First-principles data

isolated system of one neutral silver atom and one neutral lanthanum atom, lowest-energy spin-unrestricted solution found by scalar-relativistic ωB97M-V (remark: unlike r2SCAN's) => net number of unpaired spins (0.6 Å apart) 4
amorphous oxide with a metal composition of In:Ga:Zn = 1:1:2, O atom (neighbours Ga at 1.82 Å (which has 4 O), Zn at 1.94 Å (4 O), In at 2.19 Å (5 O)), defect-free melt-quenched model 3, after rearrangement to a lower-energy configuration, 1 eV broadening, energies calibrated against the measured peak of ZnO by r²SCAN with a full core hole (remark: such values missed their lab check; a learned potential made the glass) => onset of the O K-edge absorption (where the cross-section reaches 0.25 Mb) 532.14 eV, centroid of the O K-edge absorption (over 528 to 548 eV) 538.21 eV, peak energy of the O K-edge absorption (the only peak) 534.3 eV
SiH2(NEt2)2 adsorbed on Mo(110), with half a layer of O in threefold hollows (2×1), undissociated, 0.55 molecules/nm² by r²SCAN+rVV10 (remark: at best metastable, as a reacted form is lower in r2SCAN+rVV10) => deformation energy of the surface 0.09 eV, deformation energy of the adsorbate 0.50 eV, interaction energy of the deformed adsorbate and surface -2.05 eV, nonlocal dispersion term of the adsorption energy -0.84 eV
amorphous In2O3, O atom (bonded to 3 In; 2.62 Å from the defect) at an O vacancy (charge +2; the missing O was bonded to 4 In; nearest metals In at 2.2 Å, In at 2.3 Å, In at 2.3 Å, In at 2.7 Å and In at 3.6 Å) by r2SCAN (remark: not checked against measurements; a learned potential made the glass; includes a lasting rearrangement of the glass; without the cell's charged background, about 0.2 eV higher per unit of positive charge; with the core hole its sign may differ) => initial-state O 1s binding-energy shift (relative to its element's mean in the defect-free film) 0.03 eV, initial-state O 1s binding-energy shift (relative to the same atom without the defect) 0.13 eV
H interstitial in amorphous In-Ga-Zn-O (In:Ga:Zn = 1:3:6), sample #7, 154 atoms by HSE06 + transition-state theory with r²SCAN prefactors (remark: a learned potential made the glass; the activation energy is too high, to judge by measurements) => log10 of the defect's diffusivity in cm²/s (charge +1, at 100 °C) -16.7, log10 of the defect's diffusivity in cm²/s (charge +1, at 200 °C) -13.4, log10 of the defect's diffusivity in cm²/s (charge +1, at 300 °C) -11.3, log10 of the defect's diffusivity in cm²/s (charge +1, at 400 °C) -9.8
otherwise H-covered Ge(001) with a (2×1) reconstruction, reaction SnH4(g) → SnH3* + H* (dissociative adsorption) at the two atoms of one dimer (bare Ge and bare Ge), surface supercell of 2.56 nm² by transition-state theory on RPBE//r²SCAN+rVV10 (remark: r2SCAN+rVV10 missed its lab check on barriers) => log10 of the rate of crossing the barrier in s⁻¹ (from the gas at 1 Torr, per free site, 300 °C) 0.0, log10 of the rate of crossing the barrier in s⁻¹ (from the gas at 1 Torr, per free site, 400 °C) 0.4, log10 of the rate of crossing the barrier in s⁻¹ (from the gas at 1 Torr, per free site, 500 °C) 0.7
dissociative electron ionisation of isolated Ru(O₂CH)₃ (products: Ru(O₂CH)₂, rearranged O₂CH⁺, 2 e⁻) by PBE0-D3(BJ)//ωB97X-D3(BJ) (remark: not checked against measurements) => thermochemical threshold energy at 0 K 10.79 eV
LiNbO3-type lithium metatantalate, P incorporated on the Li sublattice (P_Li) by r²SCAN with HSE06 band edges (remark: a further charge may be stable) => highest stable charge 4 e, lowest stable charge 2 e